Simulation summary

Co9Ge4B2 (space group I-42m, #121) was studied in r2SCAN, for the best-conducting or the mean polarisation (remark: above a zero of ε1 at 0.96 eV that is too damped to count), where its Epl of the lowest plasmon mode (best-conducting or average polarization) equals 21.18 eV.
Ti2NbBi (space group P4_2/mmc, #131) was studied in r2SCAN+rVV10, for the best-conducting or the mean polarisation (remark: above a zero of ε1 at 1.17 eV that is too damped to count), where its Epl of the lowest plasmon mode (best-conducting or average polarization) equals 18.37 eV.
Within r2SCAN+rVV10, for the best-conducting or the mean polarisation, KMo3S3 (space group P6_3/m, #176) (wavelength: 633, thickness: 10) is found to have an Epl of the lowest plasmon mode (best-conducting or average polarization) of 0.86 eV and a photon energy at which the imaginary part of the interband dielectric function reaches 1 (highest-conductivity polarization or polarization average) of 2.04 eV.
Li3Nb4VO12 (space group P1, #1) was studied in r2SCAN, for the best-conducting or the mean polarisation (remark: above a zero of ε1 at 0.78 eV that is too damped to count), where its Epl of the lowest plasmon mode (best-conducting or average polarization) equals 22.96 eV.